Task: estimate the DFT-r2SCAN result for a calcium dopant on a silicon site (CaSi) in 4H-SiC [P6₃mc] (substitutional site 2a, coordination number 4 with C ligands, mean bond length at the site 1.88 Å) (remark: the spin is unsure).
Answer: m_loc(Ca), q = -1, PAW-sphere projection 0.06 Bohr magnetons

Task: estimate the DFT-r2SCAN result for calcium at a substitutional site (CaC) in cubic diamond (C) (remark: the spin is unsure).
Answer: m_loc(Ca), q = -1, PAW-sphere projection 0.13 Bohr magnetons